First-principles data

NiPdZn10 [Imm2], under uniaxial strain of +1.5% in the [010] direction | DFT (PBEsol) | mean atomic volume 13.4 Å³ per atom
TiSe2 (titanium diselenide) [R-3m] | r2SCAN+D3(BJ) | average Fermi velocity 3.548 10⁵ m/s
Co4NiVS8 [R3m] | PET-OMat-S (machine-learned potential) | mean atomic volume 14.8 Å³ per atom
HfZr2VS8 [C222] | MS1 (remark: doubtful: so small a gap may close between the k-points) | computed electronic band gap 0.06 eV
LaGaB2O6 [R-3], lattice parameters set to YGaB2O6 values | DFT (PBEsol) | stiffness matrix element C33 205.2 GPa | stiffness matrix element C44 54.01 GPa | VRH Poisson's ratio 0.384 | polycrystalline longitudinal elastic wave velocity vl 7.264 km/s | aggregate shear-wave velocity VS 3.153 km/s | Debye temperature derived from elastic moduli 490.6 K
Mn5Pt [Cmmm] | DFT (r2SCAN) | magnetization M 0.00 μ_B/atom
hcp aluminum, under uniaxial strain of -1.6% in the [0001] direction | DFT (r2SCAN) | unit-cell parameter c 4.557 Å | ρ_calc 2.843 g cm⁻³ [expt.: unstrained Al (Fm-3m): density = 2.699 g/cm³ (99.996% Al)]
TiNi2 [Immm] | DFT (PBEsol) | ρ_calc 7.647 g cm⁻³ | average distance from each atom to its closest neighbor 2.508 Å | a-axis lattice constant 2.843 Å | unit-cell parameter b 3.230 Å | unit-cell parameter c 7.815 Å | average distance from the Ti site to its 12 nearest neighbors 2.582 Å
InSnBi [Fddd] | DFT (PBEsol) | N(E) within ~0.4 eV of EF 0.514 states/eV per atom
SrCa3Po4 [Pm-3m], +0.5% biaxial strain in the (110) plane | hybrid DFT (HSE06) | computed electronic band gap 2.15 eV
Ta5Ni [C2/m] | DFT (r2SCAN) | computed electronic band gap 0.00 eV
Y3NbO7 [Cmcm] | MACE-MPA-0 (machine-learned potential) | lowest optical phonon frequency at Γ (imaginary shown as negative) -101.6 cm⁻¹
Cs3PSeS2 [Cm], Cm order with 67% unlike pairs | DFT (r2SCAN) | mean atomic volume 35.8 Å³ per atom
LiCrS2 [P-3m1] | DFT (PBEsol) (remark: not the ground state) | E_f -1.02 eV atom⁻¹
Fe2Co7Pt3 [Cm] | EAM (force field) (remark: without LO-TO splitting) | maximum zone-center phonon frequency (no LO-TO splitting) 294 cm⁻¹
Rb2CdPbTe4 [P42/mcm] | DFT (r2SCAN) | energy relative to the I-42m ordering 46.56 meV atom⁻¹
Cd2Al [Immm] | DFT (PBEsol) | E_f 0.10 eV atom⁻¹
Sr3Pb5O8 [Cm] | DFT (r2SCAN) | E_f -1.88 eV atom⁻¹
Li3AsSSe3 [Cm] | DFT (PBEsol) (remark: doubtful: a label or description may not fit the structure that was computed) | total energy with respect to the Cm configuration with 50% unlike-atom pairs -0.003 meV atom⁻¹
MgZn6Te7 [R3m], under biaxial strain of +2.25% in the (11-20) plane | DFT (r2SCAN) | direction-averaged hole mass mh (harmonic mean) 0.262 m_e | strain-induced change in total energy 8.173 meV atom⁻¹ | average in-plane normal stress (+ tensile, − compressive) 2.098 GPa
Al2Se3S2 [Cm] | DFT-LDA | electron effective mass 0.68 m_e
PbGe2Se3 [P21/m] | DFT (PBEsol) | E_f -0.26 eV atom⁻¹
Hg4LaZn [Pmma] | hybrid DFT (HSE06) | computed electronic band gap 0.00 eV
FeCoAl [I4mm] | DFT (r2SCAN) | N(E) within ~0.2 eV of EF 0.486 states/eV per atom | average Fermi velocity 4.625 10⁵ m/s | degree of spin polarisation around EF -38.12 % | largest local magnetic moment (spin contribution) 2.759 Bohr magnetons